Simulation summary

| Compound | System | Method | Remark | Integrated spin magnetization in the atom's Voronoi volume [electrons] |
|---|---|---|---|---|
| m-HfO$_2$ | Al–Ti defect pair (Al$_{\mathrm{Hf}}$–Ti$_{\mathrm{Hf}}$), charge 0, spin 1/2, about C1 symmetry, nucleus: Hf with 7 O at 2.04 to 2.26 Å, 3.65 Å from the atom with the most spin | DD-PBE0 on HSE06 geometries | a lower, rearranged state exists | -0.001 |
| 4H-CSi | S–vacancy defect pair (S$_{\mathrm{C}}$–V$_{\mathrm{Si}}$), 4H polytype, charge -1, spin 1/2, on the hexagonal site of C and the quasi-cubic site of Si, about C1 symmetry, nucleus: C with 3 Si at 1.84 to 1.85 Å, with the most spin | r²SCAN on HSE06 geometries | - | 0.697 |
| Si-I | W substitutional (W$_{\mathrm{Si}}$), charge -1, spin 1/2, about D2d symmetry, nucleus: Si with 4 Si at 2.35 to 2.36 Å, 5.95 Å from the atom with the most spin, mean of 4 alike | PBEsol on HSE06 geometries | - | 0.006 |